Formula & Method & Remark & Q along [0001] (formation + migration) [eV] & Q along [5$\bar{7}$20] (formation + migration) [eV] & Activation energy in the easiest direction minus the bulk value [eV] & E$_{a}$,gb(min) − E$_{a}$,bulk + ΔE$_{seg}$ [eV] \\
\hline
Mo diffusion along the Σ13 (31-40)[0001] symmetric tilt grain boundary in hcp Ru & r²SCAN & this method missed its lab check & 2.99 & 3.09 & -2.27 & -2.65 \\